DFT results

With PBE, we obtain for tetragonal HfZr2GeO8 (space group I-4) (remark: doubtful: it includes the strain energy of another functional's geometry) an energy of mixing from ZrGeO4 and ZrHfO4 in the I41/a structure of -15.39 meV/atom.